DFT results

* Ti3Ni2Cu in P-3m1, no. 164: r2SCAN+rVV10 electronic density of states near the Fermi level (within about 0.2 eV) 1.176 states/eV per atom